Simulation summary

Task: estimate the LAK on r²SCAN geometries result for a Ga atom (bonded to 4 O at 1.85 to 1.89 Å) (the highest in coupling of 3 such) in In-Ga-O in the amorphous phase (In:Ga at. ratio 1:5) (defect-free quenched configuration #7) (remark: such values missed their lab check; a learned potential made the glass).
Answer: C_Q (e²qQ/h) of ⁷¹Ga 21.9 MHz

Task: estimate the r²SCAN result for a Ga atom (bonded to 4 O; 3.23 Å from the defect) at interstitial H (charge -1; as H on metal; nearest metals In at 1.8 Å, Ga at 2.9 Å, Ga at 3.0 Å, Ga at 3.2 Å and Ga at 3.3 Å) in amorphous In-Ga oxide (In:Ga = 1:1) (remark: such values missed their lab check; a learned potential made the glass; usually not the lowest form at this charge).
Answer: C_Q (e²qQ/h) of ⁷¹Ga -16.7 MHz and η (EFG) 0.51

Task: estimate the LAK on r²SCAN geometries result for a Ga atom (bonded to 4 O at 1.83 to 1.87 Å) (the 3rd highest in coupling of 3 such) in Ga-Zn-O in the amorphous phase (Ga:Zn at. ratio 2:1) (defect-free quenched configuration #6) (remark: such values missed their lab check; a learned potential made the glass).
Answer: C_Q (e²qQ/h) of ⁷¹Ga -11.6 MHz

Task: estimate the LAK on r²SCAN geometries result for a Ga atom (bonded to 4 O; 3.41 Å from the defect) at interstitial H (charge -1; as H on metal; nearest metals Ga at 1.6 Å, Ga at 2.5 Å, Zn at 2.7 Å, Ga at 2.8 Å and Zn at 3.0 Å) in amorphous Ga-Zn oxide (Ga:Zn = 1:1) (remark: such values missed their lab check; a learned potential made the glass; usually not the lowest form at this charge; includes a lasting rearrangement of the glass).
Answer: C_Q (e²qQ/h) of ⁷¹Ga 20.3 MHz

Task: estimate the LAK on r²SCAN geometries result for a Ga atom (bonded to 4 O; 2.54 Å from the defect) at an O vacancy with one H 2.4 Å away (charge -1; as H on metal; the missing O was bonded to 4 Zn; the metals nearest to the vacant site are Zn at 1.6 Å, Zn at 1.6 Å, Zn at 1.8 Å, Zn at 2.3 Å and Zn at 3.2 Å) in Ga-Zn-O in the amorphous phase (Ga:Zn at. ratio 1:5) (remark: such values missed their lab check; a learned potential made the glass; the structure isn't a minimum in HSE06; it may ionize in a larger cell; metals trap two of the electrons, and in HSE06 such forms are almost never as stable as charge +1).
Answer: C_Q (e²qQ/h) of ⁷¹Ga -14.4 MHz

Q: What does LAK on r²SCAN geometries give for a Ga atom (with a share of the trapped electrons; neighbours O at 1.92, 1.94 and 2.04 Å; nearest metal In at 2.76 Å; 1.43 Å from the defect) at an O vacancy with one H 2.8 Å away (charge -1; as H on metal; the missing O was bonded to 3 In and 1 Ga; the metals nearest to the vacant site are Ga at 1.4 Å, In at 2.0 Å, In at 2.5 Å, In at 3.6 Å and Ga at 3.9 Å) in amorphous InGaZnO_x (In/Ga/Zn molar ratio 3/1/1) (remark: such values missed their lab check; a learned potential made the glass; metals trap two of the electrons, and in HSE06 such forms are almost never as stable as charge +1; the sign means little, as η is near 1)?
A: The C_Q (e²qQ/h) of ⁷¹Ga is 24.6 MHz and the η (EFG) is 0.93.

Q: What does r²SCAN with semicore states give for a Ga atom (bonded to 5 O at 1.86 to 2.03 Å) in Ga-Zn-O in the amorphous phase (Ga:Zn at. ratio 1:2) (defect-free quenched configuration #4) (remark: such values missed their lab check; a learned potential made the glass)?
A: The C_Q (e²qQ/h) of ⁷¹Ga is -13.8 MHz.

Q: What does r²SCAN give for a Ga atom (bonded to 4 O; 3.91 Å from the defect) at an O vacancy holding one H (charge +1; as H on metal; the missing O was bonded to 1 In and 2 Ga; nearest metals Ga at 1.9 Å, In at 2.2 Å, Ga at 2.3 Å, Ga at 3.1 Å and Ga at 3.7 Å) in amorphous In-Ga oxide (In:Ga = 1:2) (remark: such values missed their lab check; a learned potential made the glass)?
A: The C_Q (e²qQ/h) of ⁷¹Ga is 10.1 MHz and the η (EFG) is 0.31.

Task: estimate the LAK on r²SCAN geometries result for a Ga atom (with a share of the trapped electrons; neighbours O at 1.82, 1.88 and 1.93 Å; nearest metal Ga at 2.43 Å; 1.99 Å from the defect) at an O vacancy holding one H (charge -1; as H on metal; the missing O was bonded to 3 Ga; nearest metals Ga at 1.9 Å, Ga at 1.9 Å, Ga at 2.0 Å, Ga at 2.6 Å and Ga at 3.2 Å) in Ga₂O₃ with an amorphous structure (remark: such values missed their lab check; a learned potential made the glass; metals trap two of the electrons).
Answer: C_Q (e²qQ/h) of ⁷¹Ga -27.9 MHz and η (EFG) 0.21

Task: estimate the r²SCAN result for a Ga atom (bonded to 4 O; 2.54 Å from the defect) at interstitial H (charge +1; as a hydroxyl; nearest metals Ga at 2.5 Å, In at 2.6 Å, Ga at 2.7 Å, In at 2.9 Å and Ga at 2.9 Å) in amorphous In-Ga-Zn oxide (In:Ga:Zn = 2:3:1) (remark: such values missed their lab check; a learned potential made the glass).
Answer: C_Q (e²qQ/h) of ⁷¹Ga 16.5 MHz and η (EFG) 0.59

Q: What does LAK on r²SCAN geometries give for a Ga atom (bonded to 4 O; 3.21 Å from the defect) at an O vacancy holding two H (charge +2; as one H on metal and a hydroxyl; the missing O was bonded to 1 In, 1 Ga and 1 Zn; nearest metals Ga at 2.0 Å, In at 2.2 Å, Zn at 2.2 Å, Ga at 3.2 Å and Ga at 3.8 Å) in amorphous InGaZnO_x (In/Ga/Zn molar ratio 1/4/1) (remark: such values missed their lab check; a learned potential made the glass)?
A: The C_Q (e²qQ/h) of ⁷¹Ga is 19.0 MHz.

Task: estimate the r²SCAN result for a Ga atom (bonded to 4 O; 3.60 Å from the defect) at interstitial H (charge -1; as a hydroxyl; nearest metals Ga at 2.3 Å, Ga at 2.3 Å, Zn at 3.0 Å, Ga at 3.0 Å and Ga at 3.1 Å) in Ga-Zn-O in the amorphous phase (Ga:Zn at. ratio 5:1) (remark: such values missed their lab check; a learned potential made the glass; the structure isn't a minimum in HSE06; metals trap two of the electrons).
Answer: C_Q (e²qQ/h) of ⁷¹Ga -16.8 MHz and η (EFG) 0.34